{"formula": "hexagonal Ca2Pt6Ge3", "sg": "P-62m", "xc": "r2SCAN", "absorption cross section per unit volume of a small sphere in water from 400 to 700 nm [μm²/μm³]": 15, "absorption cross section per unit volume of a small sphere in water from 700 to 1350 nm [μm²/μm³]": 6.3}
{"formula": "orthorhombic Ga2ThBr6", "sg": "Pnnm", "xc": "r²SCAN with spin–orbit coupling", "VB spin splitting [meV]": 0.00, "linear spin-splitting coefficient for holes [eV Å]": 0.00, "spin-splitting energy ΔE (CB) [meV]": 0.00, "coefficient α of the linear-in-k spin splitting in the conduction band [eV Å]": 0.00}